CdI2-type hafnium diselenide by DFT (LDA) -> volume per atom 23.3 A^3/atom